Task: estimate the r²SCAN result for AgPtO₂ (P2/m).
Answer: second-order elastic constant C11 175 GPa, second-order elastic constant C12 84.7 GPa, second-order elastic constant C13 119 GPa, second-order elastic constant C22 260 GPa, second-order elastic constant C23 108 GPa and second-order elastic constant C33 235 GPa

Task: estimate the r2SCAN+rVV10 result for ordered LaSe₀.₇₅S₀.₂₅ (Pm3̄m).
Answer: second-order elastic constant C11 193 GPa, second-order elastic constant C12 20.9 GPa and second-order elastic constant C44 18.8 GPa

Task: estimate the r²SCAN result for orthorhombic BaH₂.
Answer: second-order elastic constant C44 18.2 GPa, second-order elastic constant C55 20.0 GPa and second-order elastic constant C66 17.6 GPa

Q: What does r²SCAN give for La₃CoAg₂ (Cmmm)?
A: The second-order elastic constant C11 is 102 GPa, the second-order elastic constant C12 is 44.9 GPa, the second-order elastic constant C13 is 28.4 GPa, the second-order elastic constant C22 is 82.8 GPa, the second-order elastic constant C23 is 41.6 GPa and the second-order elastic constant C33 is 52.6 GPa.

Q: What does r2SCAN+U+rVV10 give for InVSbF₆ (P3)?
A: The second-order elastic constant C15 is -5.6 GPa.

Q: What does r²SCAN give for CaGaSbO5 (C2/c) (remark: elastically unstable)?
A: The second-order elastic constant C46 is 45.3 GPa.

Q: What does r2SCAN+rVV10 give for PdSnS₃ (C2/m)?
A: The second-order elastic constant C44 is 17.6 GPa, the second-order elastic constant C55 is 6.2 GPa, the second-order elastic constant C66 is 6.2 GPa, the second-order elastic constant C15 is -0.7 GPa, the second-order elastic constant C25 is -0.2 GPa and the second-order elastic constant C35 is 2.4 GPa.

Task: estimate the r²SCAN result for Sm₃CuGeS₇ (P6₃).
Answer: second-order elastic constant C11 129 GPa, second-order elastic constant C12 41.4 GPa, second-order elastic constant C13 53.4 GPa, second-order elastic constant C33 89.7 GPa and second-order elastic constant C44 39.0 GPa

Q: What does r²SCAN give for YFePd₆ (P4/mmm)?
A: The second-order elastic constant C11 is 199 GPa, the second-order elastic constant C12 is 132 GPa, the second-order elastic constant C13 is 135 GPa, the second-order elastic constant C33 is 206 GPa, the second-order elastic constant C44 is 80.1 GPa and the second-order elastic constant C66 is 74.6 GPa.

Q: What does r²SCAN give for half-Heusler ErAuSn (F4̄3m)?
A: The second-order elastic constant C11 is 149 GPa, the second-order elastic constant C12 is 66.0 GPa and the second-order elastic constant C44 is 54.6 GPa.

Task: estimate the r2SCAN+rVV10 result for Sr₂AuP (P2₁/m).
Answer: second-order elastic constant C44 41.0 GPa, second-order elastic constant C55 24.7 GPa, second-order elastic constant C66 26.9 GPa, second-order elastic constant C15 9.6 GPa, second-order elastic constant C25 -4.9 GPa and second-order elastic constant C35 -9.0 GPa

Q: What does r2SCAN+rVV10 give for C₂₂H₁₂MnO₈ (P1̄)?
A: The second-order elastic constant C24 is -37.3 GPa, the second-order elastic constant C25 is 23.4 GPa, the second-order elastic constant C26 is -18.7 GPa, the second-order elastic constant C34 is -22.8 GPa, the second-order elastic constant C35 is 36.6 GPa and the second-order elastic constant C36 is -20.6 GPa.

Task: estimate the r²SCAN result for Rb₂ScSi₄O₁₀F (I4/m).
Answer: second-order elastic constant C16 1.3 GPa

Task: estimate the r²SCAN result for In₅Ga₄ (C2/m).
Answer: second-order elastic constant C46 -1.7 GPa

Q: What does r²SCAN give for Al5C3N (P63/mmc)?
A: The second-order elastic constant C11 is 350 GPa, the second-order elastic constant C12 is 129 GPa, the second-order elastic constant C13 is 80.5 GPa, the second-order elastic constant C33 is 344 GPa and the second-order elastic constant C44 is 131 GPa.

Task: estimate the r2SCAN+rVV10 result for Li(N2H4)(BH4) (Cc).
Answer: second-order elastic constant C46 1.2 GPa